Computed values

Q: What does PBEsol give for Ir substituting for Ru (next to 8 Ru and 4 Ta) in TaNbRu6 (space group P4/mmm) (1 in 24)?
A: The D(E) averaged from about 0.4 eV below to about 0.4 eV above EF is 1.084 states/eV per atom.

Task: estimate the PBE result for ordered Ta0.5Nb2.5CN2 (space group No. 8).
Answer: D(E) averaged from about 0.4 eV below to about 0.4 eV above EF 0.257 states/eV per atom and excess enthalpy over a mechanical mixture of Amm2 Ta3CN2 and Amm2 Nb3CN2 -3.825 meV atom⁻¹

Task: estimate the r2SCAN result for the Cu_Co defect in D019 WCo3 (space group No. 194) (1 of 18 replaced).
Answer: D(E) averaged from about 0.4 eV below to about 0.4 eV above EF 0.620 states/eV per atom, spin polarisation in the vicinity of the Fermi level -0.29 %, net spin magnetic moment per cell 10.38 μ_B and largest atomic spin magnetic moment 0.984 μ_B

Q: What does LDA give for HfWN2 (space group No. 187)?
A: The D(E) averaged from about 0.4 eV below to about 0.4 eV above EF is 0.189 states/eV per atom.

Q: What does PBEsol give for the N_C defect (site 1 of 4) in ZrTa7C8 (space group No. 10) (x_N = 6.25%)?
A: The D(E) averaged from about 0.4 eV below to about 0.4 eV above EF is 0.296 states/eV per atom.

Task: estimate the rSCAN result for a neutral As vacancy in Sb2AsS2 (space group C2/m) (30-atom cell).
Answer: D(E) averaged from about 0.4 eV below to about 0.4 eV above EF 0.135 states/eV per atom

Task: estimate the r2SCAN result for vanadium(IV) oxide(R).
Answer: D(E) averaged from about 0.4 eV below to about 0.4 eV above EF 0.468 states/eV per atom, spin polarisation in the vicinity of the Fermi level 99.60 % and largest atomic spin magnetic moment 1.117 μ_B

Q: What does r2SCAN give for Pt substituting for Co in CsCl-type SiCo (space group Pm-3m) (1 in 16) (remark: doubtful)?
A: The D(E) averaged from about 0.4 eV below to about 0.4 eV above EF is 0.377 states/eV per atom, the spin polarisation in the vicinity of the Fermi level is -43.97 % and the net spin magnetic moment per cell is 14.2 μ_B.

Q: What does AM05 give for NbWS2Se2 (space group No. 25) (remark: doubtful)?
A: The D(E) averaged from about 0.4 eV below to about 0.4 eV above EF is 0.448 states/eV per atom.

Task: estimate the PBE result for the Ca_Zr defect in zirconium (space group No. 63) (12.5% Ca doping, -1.5% biaxial strain in the (10-10) plane) (remark: doubtful: the average over energy may be far from the value at the Fermi level itself, and can even change the other way).
Answer: D(E) averaged from about 0.4 eV below to about 0.4 eV above EF 1.145 states/eV per atom

Task: estimate the r2SCAN result for the V_Ga^× defect (7-fold site) in Pt3Ga7 (space group No. 229) (40 atoms per supercell).
Answer: D(E) averaged from about 0.4 eV below to about 0.4 eV above EF 0.264 states/eV per atom

Q: What does r2SCAN give for osbornite (titanium(III) nitride)?
A: The D(E) averaged from about 0.4 eV below to about 0.4 eV above EF is 0.390 states/eV per atom.

Task: estimate the r2SCAN result for Ba2Sn5Ge (space group Amm2).
Answer: D(E) averaged from about 0.4 eV below to about 0.4 eV above EF 0.396 states/eV per atom

Q: What does LDA give for ZrTiNbN3 (space group No. 5)?
A: The D(E) averaged from about 0.4 eV below to about 0.4 eV above EF is 0.411 states/eV per atom.

Task: estimate the r2SCAN result for the Pb_Ti defect in ordered Hf0.5Ti0.5N (space group No. 59) (1 of 8 replaced).
Answer: D(E) averaged from about 0.4 eV below to about 0.4 eV above EF 0.325 states/eV per atom

Task: estimate the PBE result for the As_Fe defect in Co3NiFe8 (space group No. 221) (1 of 16 replaced).
Answer: D(E) averaged from about 0.4 eV below to about 0.4 eV above EF 0.799 states/eV per atom, spin polarisation in the vicinity of the Fermi level -52.11 %, net spin magnetic moment per cell 51.73 μ_B and largest atomic spin magnetic moment 2.824 μ_B

Task: estimate the r2SCAN result for the V_Sc^× defect in LiCoSc2 (space group No. 225) (32 atoms per supercell).
Answer: D(E) averaged from about 0.4 eV below to about 0.4 eV above EF 0.731 states/eV per atom

Q: What does PBEsol give for Hf4Nb2CN5 (space group No. 156)?
A: The D(E) averaged from about 0.4 eV below to about 0.4 eV above EF is 0.299 states/eV per atom.

Task: estimate the PBE result for the Ir_Pt defect in Fe4PtNi3 (space group No. 65) (1 of 4 replaced).
Answer: D(E) averaged from about 0.4 eV below to about 0.4 eV above EF 0.813 states/eV per atom, spin polarisation in the vicinity of the Fermi level -35.73 %, net spin magnetic moment per cell 52.02 μ_B and largest atomic spin magnetic moment 2.737 μ_B

Q: What does LDA give for the Ga_Ge defect in GeSi3C3Sn (space group No. 156) (1 of 4 replaced)?
A: The D(E) averaged from about 0.4 eV below to about 0.4 eV above EF is 0.136 states/eV per atom.

Task: estimate the RPBE+D3 result for InGaAsBi (space group No. 25) (biaxially strained by +2.4% in the (100) plane (tetragonal {100})).
Answer: D(E) averaged from about 0.4 eV below to about 0.4 eV above EF 0.183 states/eV per atom

Task: estimate the WC result for Ni2B (space group I4/mcm).
Answer: D(E) averaged from about 0.4 eV below to about 0.4 eV above EF 0.666 states/eV per atom

Task: estimate the LDA result for Pt substituting for Ir in Ru5Ir (space group R32) (1 in 4).
Answer: D(E) averaged from about 0.4 eV below to about 0.4 eV above EF 0.852 states/eV per atom

Q: What does LDA give for the Se_i^× defect in TaWSSe3 (space group No. 156) (24 atoms per supercell)?
A: The D(E) averaged from about 0.4 eV below to about 0.4 eV above EF is 0.156 states/eV per atom.

Task: estimate the LDA result for O substituting for F (1-fold site) in CdTiH3F3 (space group Pmmm) (16.7% O) (remark: doubtful).
Answer: D(E) averaged from about 0.4 eV below to about 0.4 eV above EF 0.074 states/eV per atom

Task: estimate the r2SCAN result for TiPt3 (space group No. 65) (biaxially strained by -0.5% in the (110) plane).
Answer: D(E) averaged from about 0.4 eV below to about 0.4 eV above EF 0.503 states/eV per atom

Q: What does r2SCAN give for the Al_Cd defect in Ti2CdPb (space group No. 47) (1 of 8 replaced)?
A: The D(E) averaged from about 0.4 eV below to about 0.4 eV above EF is 0.774 states/eV per atom.

Q: What does WC give for Co2PtNiAl4 (space group No. 38)?
A: The D(E) averaged from about 0.4 eV below to about 0.4 eV above EF is 0.543 states/eV per atom, the spin polarisation in the vicinity of the Fermi level is -7.82 % and the largest atomic spin magnetic moment is 0.645 μ_B.

Task: estimate the vdW-DF-C09 result for the H_i^× defect in TiNb2MoN4 (space group No. 10) (32 atoms per supercell).
Answer: D(E) averaged from about 0.4 eV below to about 0.4 eV above EF 0.325 states/eV per atom

Task: estimate the r2SCAN+D3(BJ)-ATM result for a neutral Ti vacancy (next to 6 Te) in Ti3Se4Te2 (space group P-3m1) (36-atom cell).
Answer: D(E) averaged from about 0.4 eV below to about 0.4 eV above EF 0.402 states/eV per atom

Task: estimate the PBEsol+D3(BJ) result for AgCuAl2 (space group No. 10).
Answer: D(E) averaged from about 0.4 eV below to about 0.4 eV above EF 0.349 states/eV per atom

Q: What does r2SCAN give for Ta2W3Mo (space group Cmm2)?
A: The D(E) averaged from about 0.4 eV below to about 0.4 eV above EF is 0.527 states/eV per atom.